At the r2SCAN level, chalcopyrite zinc silicon nitride shows a G-modulus of 128 GPa and a Young's modulus of 321 GPa.
According to r2SCAN, RuSiSe (Pmn2₁) has a G-modulus of 105 GPa and a Young's modulus of 256 GPa.
At the r2SCAN level, ordered Hf₀.₇₅Zr₀.₂₅N (P6₃/mmc) shows a G-modulus of 173 GPa and a Young's modulus of 429 GPa.
At the r2SCAN level, ZnGe₂Se (R3m) shows a G-modulus of 41 GPa and a Young's modulus of 102 GPa.
At the r2SCAN+rVV10 level, CrCu₃S₃ (R3̄) shows a G-modulus of 42 GPa and a Young's modulus of 109 GPa.
At the r2SCAN level, AgCuP₄ (P1̄) shows a G-modulus of 39 GPa and a Young's modulus of 101 GPa.
According to r2SCAN, Nb₄Ta₂C₅N (C2/m) has a G-modulus of 205 GPa and a Young's modulus of 505 GPa.
According to r2SCAN+rVV10, Bi₆SnSb₂Se (Imm2) has a G-modulus of 19 GPa and a Young's modulus of 48 GPa.
According to r2SCAN+rVV10, Sn₂Ca₆Sr₃GeS₁₂ (P3m1) has a G-modulus of 30 GPa and a Young's modulus of 77 GPa.
At the r2SCAN level, BaPbF6 (R-3) shows a G-modulus of 24 GPa and a Young's modulus of 60 GPa.
According to PBEsol, Re₂TaTi (Fm3̄m) has a G-modulus of 127 GPa and a Young's modulus of 330 GPa.
According to r2SCAN, Be₂Ge₅N₈ (P2₁/m) has a G-modulus of 115 GPa and a Young's modulus of 282 GPa.